Calculated properties

| Compound | Symmetry | Theory | Hull distance [meV per atom] | Cohesive energy (E_coh) [eV atom⁻¹] | Density [g/cm^3] |
|---|---|---|---|---|---|
| ordered Mg2.5Zn0.5N2 | Pmmn | r2SCAN meta-GGA | 98 | 3.62 | 3.32 |
| YBO3 | Cmcm | r2SCAN meta-GGA | 0.0 | 7.14 | 4.50 |